DFT results

w-AlN, N<sub>i</sub>–B<sub>Al</sub> pair, charge 0, spin 1/2, about Cs symmetry, nucleus: N with 1 N at 1.36 Å, 1 B at 1.51 Å and 3 Al at 2.07 to 2.29 Å, part of the defect and with the most spin; HSE06; principal ¹⁴N hyperfine value (smallest in size) -7.10 MHz; principal ¹⁴N hyperfine value (middle in size) -8.06 MHz; principal ¹⁴N hyperfine value (largest in size) 86.6 MHz; core-polarization part of the isotropic ¹⁴N hyperfine coupling -31.0 MHz